| crystal | symmetry | case | theory | remark | result |
|---|---|---|---|---|---|
| B3 titanium(III) nitride | - | element: N, hole: whole | r²SCAN, with a whole hole | - | N K-edge E0 (first inflection, FCH) 397.6 eV; energy of the first absorption maximum at the nitrogen K edge in the full-core-hole (FCH) approximation 398.6 eV; absorption cross-section at the first N K-edge peak with a full core hole 1.692 Mb; energy of the strongest N K-edge peak (full core hole) 400.2 eV |
| Li2VMo3N6 | P6_3/mcm | element: N, hole: whole | r²SCAN, with a whole hole | may be 1 to 2 eV off in a magnet with no gap | N K-edge E0 (first inflection, FCH) 398.2 eV; energy of the first absorption maximum at the nitrogen K edge in the full-core-hole (FCH) approximation 398.8 eV; energy of the strongest N K-edge peak (full core hole) 398.8 eV |